Task: estimate the HSE06 result for BaMgSr2Te4 (Imma, #74).
Answer: energy difference ΔE with respect to the P2/m arrangement having 46% dissimilar-atom pairs 0.048 meV per atom

Task: estimate the r2SCAN result for ordered SrHf0.5Zr0.5P2 (Imma, #74).
Answer: energy difference ΔE with respect to the P2/m arrangement having 46% dissimilar-atom pairs 165.7 meV per atom

Q: What does LDA give for HfK2Se4Sn (Cmmm, #65) (P2/m-ordered, unlike-pair fraction 62%) (remark: doubtful: it includes the strain energy of another functional's geometry)?
A: The energy difference ΔE with respect to the P2/m arrangement having 46% dissimilar-atom pairs is 261.1 meV per atom.

Task: estimate the HSE06 result for BiS4Tl2Y (P-1, #2) (remark: doubtful: it includes the strain energy of another functional's geometry).
Answer: energy difference ΔE with respect to the P2/m arrangement having 46% dissimilar-atom pairs 197.5 meV per atom